Computed values

Q: What does DFT-PBEsol give for a 2D form of GeBi2Te4 (in-plane strain: -0.8%, biaxial)?
A: The mean nearest-neighbour (NN) spacing is 2.993 angstrom, the thickness d from the bottommost to the topmost atom is 11.20 angstrom, the shortest Bi–X distance (X in the first shell) is 3.020 angstrom and the distance from Bi to its farthest first-shell neighbor is 3.216 angstrom.

Q: What does DFT-PBEsol give for CoNiAl2 (P4/mmm) (+2.4% biaxial strain in the (100) plane, other dimensions held)?
A: The mean nearest-neighbour (NN) spacing is 2.495 angstrom, the shortest Co–X distance (X in the first shell) is 2.487 angstrom and the distance from Co to its farthest first-shell neighbor is 2.487 angstrom.

Task: estimate the DFT-PBE result for Mg5Hg3S4Se4 (R3m) (+3% biaxial strain in the (0001) plane, other dimensions held).
Answer: mean nearest-neighbour (NN) spacing 2.596 angstrom, shortest Mg–X distance (X in the first shell) 2.490 angstrom and distance from Mg to its farthest first-shell neighbor 2.641 angstrom

Task: estimate the DFT-PBE result for NiCo2VSi2 (Pmc21) (+2.4% biaxial strain in (001), no Poisson relaxation).
Answer: mean nearest-neighbour (NN) spacing 2.344 angstrom, shortest Co–X distance (X in the first shell) 2.255 angstrom and distance from Co to its farthest first-shell neighbor 2.327 angstrom

Task: estimate the DFT-PBEsol result for L12 TiPt3 (Pm-3m) (+1% biaxial strain in the (110) plane, other dimensions held).
Answer: mean nearest-neighbour (NN) spacing 2.756 angstrom, shortest Ti–X distance (X in the first shell) 2.756 angstrom and distance from Ti to its farthest first-shell neighbor 2.784 angstrom

Q: What does DFT-PBEsol give for a 2D form of Zn2PI?
A: The mean nearest-neighbour (NN) spacing is 2.392 angstrom, the thickness d from the bottommost to the topmost atom is 3.766 angstrom, the a is 4.021 angstrom and the mean distance d_avg of the 3 nearest atoms from the I site is 2.751 angstrom.

Task: estimate the DFT-PBE result for Cu4Ni2Pt (R3m) (uniaxial strain ∥ [0001]: +2%, transverse dimensions constant).
Answer: mean nearest-neighbour (NN) spacing 2.561 angstrom, shortest Cu–X distance (X in the first shell) 2.540 angstrom and distance from Cu to its farthest first-shell neighbor 2.752 angstrom

Q: What does DFT-PBEsol give for a 2D form of gallium oxychloride (GaOCl)?
A: The mean nearest-neighbour (NN) spacing is 2.279 angstrom, the thickness d from the bottommost to the topmost atom is 4.937 angstrom, the a is 3.475 angstrom and the mean distance d_avg of the 4 nearest atoms from the Ga site is 1.966 angstrom.

Q: What does PBE+D3(BJ) give for TiZrBr3Cl3 (P31m) (+1% biaxial strain in (0001), no Poisson relaxation)?
A: The mean nearest-neighbour (NN) spacing is 2.512 angstrom, the shortest Zr–X distance (X in the first shell) is 2.513 angstrom and the distance from Zr to its farthest first-shell neighbor is 3.024 angstrom.

Q: What does PBE+D3(BJ) give for WMo3S5Se3 (P3m1) (+1.6% biaxial strain in (0001), no Poisson relaxation)?
A: The mean nearest-neighbour (NN) spacing is 2.446 angstrom, the shortest Mo–X distance (X in the first shell) is 2.412 angstrom and the distance from Mo to its farthest first-shell neighbor is 2.532 angstrom.

Q: What does DFT-PBEsol give for WMoCo6 (P-6m2) (+1% biaxial strain in the (0001) plane, other dimensions held)?
A: The mean nearest-neighbour (NN) spacing is 2.487 angstrom, the shortest W–X distance (X in the first shell) is 2.529 angstrom and the distance from W to its farthest first-shell neighbor is 2.551 angstrom.

Task: estimate the DFT-PBE result for zinc metagermanate (ZnGeO3) (R-3) (in the unit cell of ZnSnO3).
Answer: mean nearest-neighbour (NN) spacing 2.013 angstrom and mean distance d_avg of the 6 nearest atoms from the Ge site 2.005 angstrom